{"compound": "rhombohedral Na3HfRuO6", "space_group": "No. 167", "method": "HSE", "computed bandgap [eV]": 2.5}